RPBE-D3//r²SCAN+rVV10 gives AlHMe2 adsorbed on Si(100)-(2×1), with one OH and one H on each dimer, and every OH on the same side of the row (undissociated, 0.85 molecules/nm²) (remark: not checked against measurements; counts from the monomer, though the vapour can be largely dimers) an adsorption energy (negative if bound) of -1.17 eV.
HSE06-D3//r²SCAN+rVV10 gives Mo(CO)6 adsorbed on β-Si3N4(0001) with 6.0 F and 6.0 NH per nm² (coverage 0.67 per nm², intact) (remark: not checked against measurements) an adsorption energy (negative if bound) of -0.58 eV.
r²SCAN+rVV10//rev-vdW-DF2 predicts that SiH3Cl adsorbed on Si-terminated C54-TiSi2(111) (remark: the same calculation in rev-vdW-DF2 missed its lab check; a pose with a barely broken bond is lower; some starts fell apart, so it may be short-lived) has an adsorption energy E_ads (negative = bound) of -0.28 eV and a ΔE_f (vs. SiH₄(g), HCl(g), H₂(g)) of -1.07 eV.
rev-vdW-DF2 gives atomic Cl adsorbed on Si-terminated tetragonal MoSi2(112) precovered with 4.8 Cl per nm² (1.24 nm² of surface per periodic cell) (remark: this method missed its lab check on clean surfaces; the surface itself rearranges; the layer rearranges into a higher form than its reference, and a lower one may exist) an adsorption energy E_ads (negative = bound) of -3.17 eV and a coverage-induced change in adsorption energy from the clean surface (positive if weaker) of 0.61 eV.
rev-vdW-DF2 gives MeSO3H adsorbed on bare β-Mo2N(001) (undissociated, 0.69 molecules/nm²) (remark: the same calculation in r2SCAN+rVV10 missed its lab check; the surface is metastable, as it has a lower form; at best metastable, as a reacted form is lower in r2SCAN+rVV10) an adsorption energy (negative if bound) of -1.26 eV.
optB88-vdW//rev-vdW-DF2 gives the CH₃C(CH₂)OH adsorbate on Ir(211) (remark: the same calculation in rev-vdW-DF2 missed its lab check) an adsorption energy E_ads (negative = bound) of -2.07 eV and a ΔE_f (vs. CH₄(g), H₂O(g), H₂(g)) of 1.24 eV.
rev-vdW-DF2//r²SCAN+rVV10 gives GaN(101̄0) with one NH₂ on each top Ga and one H on each top N, with adsorbed NH₃ (undissociated, 1.01 molecules/nm²) (remark: not checked against measurements) an adsorption energy (negative if bound) of -0.36 eV.
rev-vdW-DF2 predicts that Ru(CH2CHCH2)2(cod) adsorbed on Ru(0001) (cod: 1,5-cyclooctadiene) (remark: this method missed its lab check) has an adsorption energy E_ads (negative = bound) of -1.47 eV and a formation energy relative to Ru(s), CH₄(g) and H₂(g) of 13.13 eV.
rev-vdW-DF2//r²SCAN+rVV10 gives thiophene adsorbed on amorphous Al2O3 with 7.2 OH per nm² (undissociated, 0.90 molecules/nm²) (remark: not checked against measurements; one small patch, and a learned potential made the glass; the surface is metastable, as it has a lower form; a bond of the surface opens) an adsorption energy (negative if bound) of -0.64 eV.
rev-vdW-DF2//r²SCAN+rVV10 predicts that HfCl₄ on 1 ML Cl-capped Ge(111) (one Cl atop each top Ge) (undissociated, 0.80 molecules/nm²) (remark: not checked against measurements) has an adsorption energy (negative if bound) of -0.29 eV.
rev-vdW-DF2 gives RuCpEt(CO)2 adsorbed on bare W(110) (undissociated, 0.88 molecules/nm²) (remark: the same calculation in r2SCAN+rVV10 missed its lab check) an adsorption energy (negative if bound) of -3.96 eV.
r²SCAN+rVV10 predicts that NH3 adsorbed on bare rutile GeO2(110) (coverage 0.93 per nm², intact) (remark: depends on the slab's thickness) has an adsorption energy (negative if bound) of -1.95 eV.
rev-vdW-DF2//r²SCAN+rVV10 predicts that acetic acid adsorbed on amorphous SiO2 with 4.1 Si-CH3 per nm² (undissociated, 0.69 molecules/nm²) (remark: not checked against measurements; one small patch, and a learned potential made the glass; at best metastable, as a reacted form is lower in r2SCAN+rVV10) has an adsorption energy (negative if bound) of -0.54 eV.
rev-vdW-DF2 gives SiCl₂I₂* on Ni/Si-terminated NiSi(111) (remark: this method missed its lab check) an adsorption energy E_ads (negative = bound) of -0.68 eV and an energy of formation from HCl(g), SiH₄(g), HI(g) and H₂(g) of -3.54 eV.
RPBE//rev-vdW-DF2 predicts that Rh(acac)3 adsorbed on Si-terminated MnP-type RhSi(011) (axes b < a < c) (acac: acetylacetonate) (remark: the same calculation in rev-vdW-DF2 missed its lab check) has an adsorption energy E_ads (negative = bound) of 0.98 eV and a formation energy relative to Rh(s), CH₄(g), H₂O(g) and H₂(g) of 20.63 eV.
r²SCAN+rVV10//rev-vdW-DF2 gives the CH₃CH₂CH₂CH₃ adsorbate on Co(0001) (remark: the same calculation in rev-vdW-DF2 missed its lab check) an adsorption energy E_ads (negative = bound) of -0.55 eV and an E_f (vs. CH₄(g), H₂(g)) of 1.67 eV.